Simulation summary

At the PBEsol level, AsCd$_4$CsP$_2$ (space group P4/mmm) (remark: without LO-TO splitting) shows a highest zone-center phonon of 257 cm⁻¹.
According to PBEsol, Hf3Ge3N8 (space group R-3m) has a volume of 12 Å³ per atom.
At the rev-vdW-DF2 level, Ag$_3$BiS$_4$ (silver bismuth sulfide) (space group I-42m) shows a density of states within about 0.2 eV of the Fermi level of 0.633 states/eV per atom.
According to LDA, Ag2AlSn (space group P4/mmm) (remark: without LO-TO splitting) has a highest zone-center phonon of 201 cm⁻¹.
At the MACE-MPA-0 (machine-learned potential) level, intermetallic MnVCo$_6$Ga$_4$ (space group C2/m) shows a transverse speed of sound in a polycrystal of 2.981 km/s and an elastic Debye temperature of 434.1 K.
According to PBEsol, Mo2TiSi3 (space group Amm2) has a density of states within about 0.2 eV of the Fermi level of 0.162 states/eV per atom, a shear modulus (Hill average) of 111.6 GPa, a Young's modulus (Hill average) of 282.2 GPa, a Poisson's ratio (Hill average) of 0.264, a longitudinal speed of sound in a polycrystal of 7.378 km/s and a transverse speed of sound in a polycrystal of 4.177 km/s.
According to GW (G0W0@r2SCAN), Ca$_2$AlTaO$_6$ (calcium aluminum tantalum oxide) (space group Fm-3m) has a computed smallest direct gap of 5.779 eV.
At the HSEsol level, AgHg$_2$AlTe$_4$ (silver mercury aluminum telluride) (space group I-42m) (under 1.5 GPa pressure) shows a volume of 31 Å³ per atom.